Computed values

Formula, Symmetry, Case, Method, Remark, Result
the gas-phase dissociative electron attachment e⁻ + SiHF → SiH⁻ + F, -, -, CCSD(T)//ωB97X-D3(BJ), not checked against measurements, thermodynamic energy threshold E_thr at 0 K 4.91 eV
"tetragonal (P42/nmc) ZrO2 with Y on 12.5% of the cation sites and compensating vacancies on 3.12% of the O sites, with the dopants clustered on neighbouring sites", -, "stress-free, Zr28Y4O62 cell", DFT (r2SCAN), the same calculation in r2SCAN+rVV10 missed its lab check, "orientationally averaged static dielectric constant, clamped cell 54.9; lowest principal low-frequency permittivity at constant strain, electronic plus ionic 21.2; intermediate principal value of the clamped static dielectric tensor 61.9; highest principal component of the static clamped-strain permittivity 81.5"
MoCl5 on CH3/Mo(110) at a precoverage of 7.1 CH3/nm², -, 1.12 nm² cell, rev-vdW-DF2, "this method missed its lab check on clean surfaces; the layer rearranges into a higher form than its reference, and a lower one may exist", adsorption energy (negative values indicate binding) -2.10 eV
gas-phase reaction Ru(CH3)Cp(CO)2 → Ru(CH3)Cp(CO) + CO, -, -, a collision-limit estimate on r²SCAN-D4//PBE0-D3(BJ) with Lindemann falloff, not checked against measurements, "log10(k_max / s⁻¹) at 300 °C in 100 Pa N2, with k_max an upper bound on the rate constant -2.6"
gaseous HfCpH2⁺, -, cation of: (cyclopentadienyl)dihydridohafnium, ωB97M-V//ωB97X-D3(BJ), -, lowest-energy spin multiplicity 1
F2/freestanding 1L-MoS2 with V_S in the top S plane at a concentration of 1 per 16 sites of that plane, -, "coverage 0.72 per nm², reacted: split into 2 × F (on Mo), 1 F-F bond opened", ωB97M-V//r²SCAN+rVV10, not checked against measurements, "energy of reactive adsorption from the gas phase, negative for exothermic adsorption -5.07 eV"
Al-doped rutile TiO2 with 2 Al replacing Ti and 1 O vacancy per 16 formula units, -, "lowest arrangement found, (110) film at -1% biaxial strain, space group Fmm2, the ideal rutile cell's axes a ≤ b, single domain at 0 K and fixed strain", DFT-PBEsol, "the same calculation in r2SCAN+rVV10 missed its lab check; the rutile cell can't hold a distortion that may lower it; functionals disagree on how polar it is; for one orientation of the dopants; seems to include a switch that may be irreversible; the cell is polar, so this may be a frozen ferroelectric's response; undoped rutile TiO2 comes out much too soft", ΔD/(ε_0 ΔE) normal to the film between E = ±1 MV/cm 163; out-of-plane ΔP at 1 MV/cm (stiffer polarity) 5.03 μC cm⁻²; out-of-plane energy storage density at 1 MV/cm (stiffer polarity) 2.28 J/cm³
amorphous SiO2 with 4.1 OH groups per square nanometer, -, "reaction O-H* + O-TaCl4* → (O)2TaCl3* + HCl (later ligand exchange; following O-H* + TaCl5 → O-TaCl4* + HCl; the grafted Ta is bonded to one O and one OH of the surface), 1.45 nm² cell", rev-vdW-DF2//r²SCAN+rVV10, r2SCAN+rVV10 missed its lab check on barriers; a higher saddle may lie on the way; one patch of a glass that a learned potential made; the saddle may be that of another motion, "activation energy E_a 0.46 eV; E_a,rev (from adsorbed products) 0.08 eV; E_a,overall incl. desorption (largest energy increase from any state to a later one) 0.75 eV"
Mg on Ga's site near the interface of amorphous SiO2 on amorphous InGaZnO4 (model 2), -, 3.9 Å into the amorphous InGaZnO4 from interface 1, HISS, one site in one model; the same calculation in HSE06 missed its lab check, (+1/-1) charge transition level above the VBM of amorphous InGaZnO4 1.84 eV
"yttrium-doped Hf0.5Zr0.5O2 in the polar Pca2_1 phase, Y on 6.25% of cation sites with compensating V_O on 1.56% of O sites", -, "(001) film at +2% biaxial strain, one quasi-random Hf15Zr15Y2O63 cell, uniform polarization reversal with oxygen crossing the cation planes, through Pbcm", DFT (LDA), not checked against measurements, activation barrier for ferroelectric switching 143.0 meV per formula unit; energy difference between the reversed and initial states at fixed dopant positions 3.7 meV per formula unit; P_sp (half the switching charge along c) 67.1 μC cm⁻²
4H-silicon carbide, -, "Cr_Si defect, on the 2b site with 4 C neighbours at a mean 1.89 Å", hybrid DFT (HSE06), -, distance between Cr and its nearest neighbor C in the -2 charge state 2.03 Å; displacement of Cr from the lattice site in charge state -2 0.03 Å
HZO, P2_1, "Ti_i defect, an ordered alloy", r²SCAN with HSE06 band edges, a lower state may be missing; less sure for a partly filled d or f shell; the host's gap may be too narrow, (3+/2+) defect level above the top of the valence band 3.28 eV; (3+/2+) defect level below the bottom of the conduction band 2.42 eV